First-principles data

interface between Pb (001) and quartz-structured SiO₂ (0001) by r2SCAN+rVV10 with HSE06 band edges => n-type barrier height 1.83 eV